## LuAl3O6 (space group P6_3/m)
r²SCAN results
calculated smallest direct gap: 3.57 eV

## Mo5O14Cl2 (space group Cm)
HSE06 results
calculated smallest direct gap: 2.82 eV

## SrMn2As2 (space group P-3m1)
HSE06 results
calculated smallest direct gap: 1.95 eV

## Na3LuBr6 (space group C2/m), no spin
r2SCAN+rVV10 results
calculated smallest direct gap: 5.03 eV

## chalcopyrite copper aluminium ditelluride
HSE06 results
calculated smallest direct gap: 2.20 eV
expt.: band gap 2.06 eV

## Na3TmSb2 (space group Ia-3)
HSE06 results
remark: 4f levels left out
calculated smallest direct gap: 2.12 eV
calculated E_gap with SO coupling: 1.87 eV

## SrZrNSF (space group P4/nmm)
HSE06 results
calculated smallest direct gap: 2.46 eV
calculated E_gap with SO coupling: 2.42 eV

## ordered Sn0.5Ge0.5S (space group P2_1)
HSE06 results
calculated smallest direct gap: 2.24 eV

## BaHgICl (space group P4/nmm)
HSE06 results
calculated smallest direct gap: 1.40 eV
calculated E_gap with SO coupling: 0.72 eV

## PdS2O7 (space group Cmcm)
HSE06 results
calculated smallest direct gap: 2.55 eV
calculated E_gap with SO coupling: 2.55 eV

## BaCo3(P2O7)2 (space group P21/c)
r2SCAN+U results
calculated smallest direct gap: 3.65 eV

## GeV2O7 (space group C2/c)
r²SCAN results
calculated smallest direct gap: 1.98 eV

## La2GdO4 (space group P-3m1)
HSE06 results
calculated smallest direct gap: 1.39 eV

## Cs2MnSnCl6 (space group Fm-3m)
HSE06 results
calculated smallest direct gap: 3.54 eV
D_calc: 3.50 g cm⁻³
signed distance to the hull of all other phases (positive above): 26 meV/atom

## Sb2SiSe5 (space group P-1)
r2SCAN+rVV10 results
calculated smallest direct gap: 1.79 eV

## MgMn2Te3 (space group I-4m2)
HSE06 results
calculated smallest direct gap: 3.13 eV
calculated E_gap with SO coupling: 2.87 eV

## beryllium difluoride (space group C2/c)
r2SCAN0 results
calculated smallest direct gap: 11.79 eV
D_calc: 2.08 g cm⁻³
signed distance to the hull of all other phases (positive above): 7 meV/atom
expt.: BeF2 (amorphous, glass): density 1.982 g/cm³

## Cs23Ba3GdNi4F48 (space group P1)
r2SCAN+U results
calculated smallest direct gap: 1.24 eV

## MgAl2TiO6 (space group R-3)
r²SCAN results
calculated smallest direct gap: 2.98 eV

## Ba3YWAs5 (space group P-1)
r²SCAN results
calculated smallest direct gap: 0.84 eV

## Mn2TcO6 (space group P-31m)
r2SCANh results
calculated smallest direct gap: 2.12 eV
D_calc: 5.87 g cm⁻³
signed distance to the hull of all other phases (positive above): 4 meV/atom

## wurtzite AlN (space group P63mc)
HSE06 results
calculated smallest direct gap: 5.62 eV
D_calc: 3.28 g cm⁻³
signed distance to the hull of all other phases (positive above): -1506 meV/atom
expt.: band gap 6.2 eV (2H, direct), density 3.26 g/cm³ (hexagonal, theoretical)

## CdIn4As4Te (space group I-4)
r2SCAN+rVV10 results
calculated smallest direct gap: 0.26 eV

## Zn2Co3IrS8 (space group P4_332)
HSE06 results
calculated smallest direct gap: 1.92 eV
calculated E_gap with SO coupling: 1.80 eV

## cristobalite-type boron arsenate
r²SCAN results
calculated smallest direct gap: 6.00 eV

## Zn2AsN3 (space group Cmc2_1)
HSE06 results
calculated smallest direct gap: 3.11 eV
calculated E_gap with SO coupling: 2.98 eV

## Sr3Zr2O7 (space group I4/mmm)
r2SCANh results
calculated smallest direct gap: 4.86 eV
D_calc: 5.19 g cm⁻³
signed distance to the hull of all other phases (positive above): 36 meV/atom

## TlZn2AuO4 (space group R-3m)
HSE06 results
calculated smallest direct gap: 1.45 eV
calculated E_gap with SO coupling: 0.37 eV

## Cd3TeSe2 (space group Imm2)
HSE06 results
calculated smallest direct gap: 1.35 eV
calculated E_gap with SO coupling: 1.18 eV

## Mg6Ni3Fe2O12 (space group C2)
r2SCAN+U results
calculated smallest direct gap: 2.34 eV

## LiBe4N3 (space group R-3m)
HSE06 results
calculated smallest direct gap: 5.87 eV

## Cu2GaBS4 (space group I-42m)
HSE06 results
calculated smallest direct gap: 1.90 eV